Calculations on Ti4Sb2O11 (C2/c) with HSE yield a computed minimum direct energy gap of 3.52 eV.